Task: estimate the DFT-r2SCAN result for monoclinic intermetallic FeCoPt<sub>2</sub>Ni<sub>3</sub> (P2/m, No. 10).
Answer: computed energy gap 0.00 eV